Pm-3m Sc3InN(100) on Fm-3m ZrC(100); r2SCAN+rVV10; ideal work of separation (W_sep) 2.19 J/m²; shortest nearest-neighbour distance across the interface 2.29 angstrom; contact potential Vc -0.707 eV
Co2B(211) (I4/mcm)/LuMg(100) (Pm-3m) interface; r2SCAN+rVV10; ideal work of separation (W_sep) 3.93 J/m²; shortest nearest-neighbour distance across the interface 2.52 angstrom; contact potential Vc 1.71 eV
BN(0001) (P63/mmc)/GaPO4(0001) (P3121) interface; r2SCAN+rVV10; ideal work of separation (W_sep) 0.620 J/m²; shortest nearest-neighbour distance across the interface 1.57 angstrom; interfacial dipole shift -2.09 eV
Ti2InN(0001) (P63/mmc)/MoC(10-11) (P-6m2) interface; r2SCAN+rVV10; ideal work of separation (W_sep) 4.76 J/m²; shortest nearest-neighbour distance across the interface 2.26 angstrom; contact potential Vc 0.884 eV
Ga0.875In0.125N/GaN, pseudomorphic on GaN(0001); HSE06 + spin-orbit coupling; CBO (GaN relative to Ga0.875In0.125N) 0.340 eV; calculated bandgap of Ga0.875In0.125N 2.75 eV; calculated bandgap of GaN 3.22 eV
L21 Fe2GeMn; revTPSS; crystallographic density Dx 8.93 g/cm^3; density of states at the Fermi level 0.67 per eV per atom
R-3m RbLuO2(0001) on P63/mmc BN(0001); r2SCAN+rVV10; ideal work of separation (W_sep) 0.199 J/m²; shortest nearest-neighbour distance across the interface 3.54 angstrom; interfacial dipole shift -0.0567 eV
CuAl2(110) (I4/mcm)/MnSb(10-10) (P63/mmc) interface; r2SCAN+rVV10; ideal work of separation (W_sep) 1.30 J/m²; shortest nearest-neighbour distance across the interface 2.60 angstrom; contact potential Vc -0.343 eV
PbI2 monolayer contacted by Ni(111); r2SCAN+rVV10 with HSE06 band edges (remark: this method failed a lab check: a barrier's change between two contacts, against spectra); p-type Schottky barrier height 2.77 eV
NiTc on a-Al2O3; DFT-r2SCAN (remark: a learned potential made the glass); electrode work function (WF) after interface cleavage 4.47 eV; rigid work of separation 1.73 J/m²
RbMnF3(100) (Pm-3m)/BaSnO3(100) (Pm-3m); r2SCAN+rVV10 with HSE06 band edges; VBO (RbMnF3 relative to BaSnO3) 0.220 eV; CBO (RbMnF3 relative to BaSnO3) 3.12 eV
P63/mcm Zr5Si3(10-10) on Fm-3m TaN(100); r2SCAN+rVV10; ideal work of separation (W_sep) 3.21 J/m²; shortest nearest-neighbour distance across the interface 2.17 angstrom; contact potential Vc 0.579 eV
MgAu(110) (Pm-3m)/ZrRh3(110) (Pm-3m) interface; r2SCAN+rVV10; ideal work of separation (W_sep) 3.10 J/m²; shortest nearest-neighbour distance across the interface 2.52 angstrom; contact potential Vc -0.244 eV
barium indium tantalum oxide Ba2InTaO6 in No. 225; DFT-r2SCAN; V/N 14.3 Å³ per atom
Na(111) (Im-3m)/Ru2Si(010) (Pnma) interface, lattice match 3; r2SCAN+rVV10; ideal work of separation (W_sep) 1.36 J/m²; shortest nearest-neighbour distance across the interface 2.79 angstrom; contact potential Vc -2.19 eV
PbW on a-HfO2; DFT-r2SCAN (remark: a learned potential made the glass); electrode work function (WF) after interface cleavage 3.99 eV; rigid work of separation 0.340 J/m²